First-principles data

We ran r²SCAN on Sc on the Hf site (Sc(Hf)) in vacancy-ordered double perovskite rubidium hafnium chloride (1-in-4 replacement) (remark: doubtful) and found that its net spin magnetisation per cell is 0.500 Bohr magnetons and its largest local magnetic moment (spin contribution) is 0.054 Bohr magnetons.
When Cd on the Na site (Cd(Na)) in Na₂Ba₂UO₂S₄ [P1̄, no. 2] (16.7% Cd substitution) is calculated with GGA-PBEsol, the net spin magnetisation per cell is 1 Bohr magnetons and the largest local magnetic moment (spin contribution) is 0.435 Bohr magnetons.
We ran r²SCAN on Sb on the Se site (Sb(Se)) (site 5 of 6) in Rb₂ZnP₂Se₆ [P1̄, no. 2] (1-in-24 replacement) and found that its net spin magnetisation per cell is 1 Bohr magnetons and its largest local magnetic moment (spin contribution) is 0.308 Bohr magnetons.
We ran r²SCAN on Ni on the Cd site (Ni(Cd)) in zinc-blende cadmium sulfide [F4̄3m, no. 216] (1-in-16 replacement) and found that its net spin magnetisation per cell is 1.998 Bohr magnetons and its largest local magnetic moment (spin contribution) is 1.359 Bohr magnetons.
We ran r²SCAN on Be on the Ge site (Be(Ge)) (site 2 of 2) in α-germanium nitride (1-in-12 replacement) and found that its net spin magnetisation per cell is 2 Bohr magnetons.
We ran r2SCAN+rVV10 on Ti substituting for V (site 2 of 2) in Sc3VO6 [R-3] (1 in 4) and found that its net spin magnetisation per cell is 7 Bohr magnetons and its largest local magnetic moment (spin contribution) is 2.151 Bohr magnetons.
When F on the O site (F(O)) (next to 1 Co and 1 Mn) in Sr₂LaCoMnO₇ [I4mm, no. 107] (1-in-28 replacement) is calculated with GGA-PBEsol (remark: doubtful), the net spin magnetisation per cell is 18.74 Bohr magnetons.
When a neutral In vacancy (site 2 of 5) in In5NP4 [Cm] (30-atom cell) is calculated with LAK (remark: doubtful: the moment doesn't fit the electron count, so bands are partly filled on this k-mesh), the net spin magnetisation per cell is 1.224 Bohr magnetons and the largest local magnetic moment (spin contribution) is 0.147 Bohr magnetons.